{"compound": "MgBeS₂", "space_group": "I4̄2d", "system": "(110) surface plane", "method": "r²SCAN+rVV10", "semilocal electron affinity [eV]": 2.97, "semilocal ionisation energy [eV]": 6.54}
{"compound": "Zr₂Si₃S", "space_group": "Cmcm", "system": "(010) surface plane, slab: large", "method": "DFT (r2SCAN)", "adsorption energy of H by r2SCAN [eV]": 0.76}
{"compound": "Sr₁₅Ti₁₆SnO₄₈", "space_group": "Fmm2", "method": "hybrid DFT (HSE06)", "computed band gap with spin-orbit coupling [eV]": 2.63, "density [g/cm³]": 5.16, "energy above competing phases [meV/atom]": 11}
{"compound": "Li2Mo3Te4", "space_group": "P-1", "method": "hybrid DFT (HSE06)", "computed band gap [eV]": 1.39}
{"compound": "AgCu2SbSe4", "space_group": "I-42m", "method": "DFT (r2SCAN)", "density [g/cm³]": 5.78, "energy above competing phases [meV/atom]": 15, "cohesive energy [eV/atom]": 3.12}
{"compound": "Bi₃SnTa₃WO₁₆", "space_group": "P1̄", "system": "(100) surface plane, slab: large", "method": "the study of adsorption in HSE06 (starting from r²SCAN's structures)", "adsorption energy of OH by HSE06 [eV]": 1.55}
{"compound": "CaPd₂As₂", "space_group": "I4/mmm", "method": "DFT (r2SCAN)", "volume [Å³ per atom]": 18.9}
{"compound": "PrNiGa", "space_group": "Pnma", "system": "(101) surface plane", "method": "RPBE", "adsorption energy of C by RPBE [eV]": 2.21, "adsorption energy of CH3 by RPBE [eV]": 0.55, "adsorption energy of C less that of CH3 by RPBE [eV]": 1.66}
{"compound": "Mg₁₅Hf₁₆OsN₃₂", "space_group": "P4̄m2", "method": "r²SCANh", "magnetic moment [μB per atom]": 0.00}
{"compound": "Mg₂Be₂As₂Te", "space_group": "R3̄m", "method": "HSE06+D3", "magnetic moment [μB per atom]": 0.00}
{"compound": "CsPdPtGe₂", "space_group": "F222", "method": "DFT (r2SCAN)", "density [g/cm³]": 7.38, "energy above competing phases [meV/atom]": 18, "cohesive energy [eV/atom]": 4.10, "states at Fermi level [per eV per atom]": 0.31}
{"compound": "Sr₃Zr₂NbN₆", "space_group": "C2/m", "method": "r²SCAN+rVV10", "bulk modulus [GPa]": 175}
{"compound": "MgGeTeO₆", "space_group": "P4₂nm", "method": "DD-r²SCANH with spin-orbit coupling", "computed band gap [eV]": 4.43}
{"compound": "Rb₂LiAlAs₂", "space_group": "Pmmn", "system": "(120) surface plane", "method": "r²SCAN+rVV10", "remark": "about 0.5 eV less on a face of like energy; a learned potential puts a cut that couldn't be used 0.06 J/m² lower", "semilocal electron affinity [eV]": 2.16, "semilocal ionisation energy [eV]": 2.86}
{"compound": "RhIrSb", "space_group": "Pnma", "method": "DFT (r2SCAN)", "bulk modulus [GPa]": 189}
{"compound": "BiCuSc2Mo6O24", "space_group": "P21", "method": "DFT (r2SCAN)", "remark": "the magnetic order is undecided", "largest atomic moment [μB]": 1.07, "magnetisation [T]": 0.04, "lead of parallel spins over the best other order [meV per magnetic atom]": 0.0}
{"compound": "Hf3Ti", "space_group": "P-6m2", "method": "DFT (r2SCAN)", "volume [Å³ per atom]": 21.1}
{"compound": "NaZnGa₃GeTe₄", "space_group": "P2₁3", "method": "r²SCAN+rVV10, with faces that a learned potential relaxed and DFT didn't", "formation energy of a 5 nm particle, from slabs that a learned potential relaxed and DFT didn't [eV per atom]": -0.334}
{"compound": "ScZr₂SnN₂", "space_group": "P6₃/mmc", "method": "DFT (r2SCAN)", "bulk modulus [GPa]": 170}
{"compound": "NaLaTi₂O₆", "space_group": "C2/m", "system": "(201) surface plane", "method": "DFT (r2SCAN)", "surface energy [J/m²]": 1.20}
{"compound": "zircon (ZrSiO₄)", "method": "DFT (r2SCAN)", "bulk modulus [GPa]": 226, "experimental value": "bulk modulus = 227.9 GPa (zircon, single crystal, 298 K, adiabatic, nonmetamict)"}
{"compound": "HfB4O8", "space_group": "C2/c", "method": "DFT (r2SCAN)", "density [g/cm³]": 5.53, "energy above competing phases [meV/atom]": 51, "cohesive energy [eV/atom]": 6.94}
{"compound": "Li₂PtGa", "space_group": "F4̄3m", "system": "(111) surface plane", "method": "DFT (r2SCAN)", "surface energy [J/m²]": 0.80}
{"compound": "RbK2Tl2In2I7", "space_group": "I4/mmm", "system": "interstitial H", "method": "the study of a defect (r²SCAN, against HSE06's band edges)", "formation energy of interstitial H⁺ at the valence-band top [eV]": 0.85, "defect's formation energy in mid-gap, under the growth that favours it [eV]": 1.87}